1. α-cristobalite SiO2(101) with 4.9 single silanols per nm², band of the O-H stretch of OH bonded to Si (one mode per cell) at the reacting site after the step O-HfCl3* + H2 → O-HfHCl2* + HCl (earlier: HfCl4 binds at O-H and loses Cl as HCl), 1.6 nm² cell: PBEsol (remark: the product may have lower forms) mean length of the stretching bonds 0.990 Å